DFT results

Q: What does HSE give for K2AgIrCl6 (P-3m1) (+1% uniaxial strain along [1-100], other dimensions held)?
A: The calculated band gap is 3.5 eV.

Task: estimate the GGA-PBEsol result for tetragonal WRh4 (I4/mmm) (remark: without LO-TO splitting).
Answer: highest zone-center phonon frequency 243 cm-1

Q: What does GGA-PBEsol give for tetragonal NaAcPb2S4 (I4/mmm)?
A: The mean electron effective mass is 0.16 m_e.

Q: What does DD-RSH-CAM give for rhombohedral BaAl2SnO6 (R-3)?
A: The calculated band gap is 7.3 eV.

Q: What does GGA-PBEsol give for orthorhombic BaPtInSn2 (Imm2) (+1.6% biaxial strain parallel to (001)) (remark: without LO-TO splitting)?
A: The highest zone-center phonon frequency is 176 cm-1.

Q: What does r²SCAN give for triclinic Mg2SnPbPAs3 (P1)?
A: The volume is 28 Å³/atom.

Task: estimate the PET-OMat-S (machine-learned potential) result for orthorhombic Cu2GeS3 (Imm2).
Answer: lowest optical phonon at the zone centre (negative if imaginary) 68.57 cm⁻¹

Task: estimate the r2SCAN+D3(BJ)-ATM result for Li3Ag2AuF6 (C2/m).
Answer: calculated smallest direct gap 2.191 eV